When HgZnS₂ [Pmn2₁, #31] is calculated with HSE06+SOC, the ratio of a-axis electrical conductivity to relaxation time at 900 K without doping is 0.00070 ×10¹⁸ per Ω m s, the intrinsic b-axis conductivity per unit relaxation time (σ_b/τ) at T = 900 K is 0.00058 ×10¹⁸ per Ω m s and the intrinsic σ/τ along c at 900 K is 0.00057 ×10¹⁸ per Ω m s.
We ran HSE06+SOC on Sr₃Al₂Ge₄ [C2/m, #12] and found that its undoped electrical conductivity over relaxation time along the third principal axis at 300 K is 1.4 ×10¹⁸ per Ω m s, its undoped electrical conductivity over relaxation time along the third principal axis at 600 K is 2.5 ×10¹⁸ per Ω m s and its undoped electrical conductivity over relaxation time along the third principal axis at 900 K is 4.0 ×10¹⁸ per Ω m s.
We ran r²SCAN+SOC on lithium zinc antimonide (LiZnSb) [F4̄3m, #216] (remark: The undoped crystal's own electrons and holes change the coefficient by 10 μV/K or more up to 10¹⁸ per cm³ at 900 K, and the second set's often at heavier doping and lower temperature too. Those values hang on the gap, and on giving electrons and holes the same relaxation time. r2SCAN usually makes a gap too narrow. HSE06 gives these bands a gap of 1.17 eV) and found that its σ/τ at zero doping and T = 600 K is 0.00053 ×10¹⁸ per Ω m s and its σ/τ at zero doping and T = 900 K is 0.028 ×10¹⁸ per Ω m s.
When BaAl₂P₂ [P2₁/c, #14] is calculated with HSE06+SOC, the electrical conductivity per relaxation time σ/τ of the undoped material in its most conductive direction at 900 K is 0.0010 ×10¹⁸ per Ω m s, the intrinsic conductivity per relaxation time σ/τ at 900 K along the second most conductive axis is 0.00079 ×10¹⁸ per Ω m s and the undoped electrical conductivity over relaxation time along the third principal axis at 900 K is 0.00050 ×10¹⁸ per Ω m s.
When HgCdS₂ [P4̄m2, #115] is calculated with r²SCAN+SOC (remark: The undoped crystal's own electrons and holes change the coefficient by 10 μV/K or more up to 10¹⁸ per cm³ at 600 K and up to 10¹⁹ at 900 K, and the second set's often at heavier doping and lower temperature too. Those values, of which some even have their sign reversed, hang on the gap, and on giving electrons and holes the same relaxation time. r2SCAN usually makes a gap too narrow. HSE06 gives these bands a gap of 1.22 eV), the σ/τ at zero doping and T = 600 K is 0.012 ×10¹⁸ per Ω m s and the σ/τ at zero doping and T = 900 K is 0.16 ×10¹⁸ per Ω m s.
We ran r²SCAN+SOC on Pd₂OF₂ [I4₁/amd, #141] (remark: The undoped crystal's own electrons and holes change the coefficient by 10 μV/K or more up to 10¹⁹ per cm³ at 900 K, and the second set's often at heavier doping and lower temperature too. Those values, of which some even have their sign reversed, hang on the gap, and on giving electrons and holes the same relaxation time. r2SCAN usually makes a gap too narrow. HSE06 gives these bands a gap of 2.87 eV; The holes are so heavy that they may hop rather than move in bands, which the calculation assumes) and found that its ratio of a-axis electrical conductivity to relaxation time at 600 K without doping is 0.00015 ×10¹⁸ per Ω m s, its ratio of a-axis electrical conductivity to relaxation time at 900 K without doping is 0.011 ×10¹⁸ per Ω m s, its intrinsic σ/τ along c at 600 K is 0.00040 ×10¹⁸ per Ω m s and its intrinsic σ/τ along c at 900 K is 0.028 ×10¹⁸ per Ω m s.
When FeSi₄P₄ [P1, #1] is calculated with HSE06+SOC, the σ/τ at zero doping and T = 900 K is 0.00015 ×10¹⁸ per Ω m s.
We ran r²SCAN+SOC on costibite cobalt antimony sulfide (remark: The undoped crystal's own electrons and holes change the coefficient by 10 μV/K or more up to 10²⁰ per cm³ at 300 K, up to 10²⁰ at 600 K and up to 10²⁰ at 900 K, and the second set's often at heavier doping and lower temperature too. Those values, of which some even have their sign reversed, hang on the overlap, and on giving electrons and holes the same relaxation time. r2SCAN can close a real gap. HSE06 gives these bands a gap of 0.58 eV) and found that its intrinsic σ/τ along c at 300 K is 2.9 ×10¹⁸ per Ω m s, its intrinsic σ/τ along c at 600 K is 6.4 ×10¹⁸ per Ω m s and its intrinsic σ/τ along c at 900 K is 11 ×10¹⁸ per Ω m s.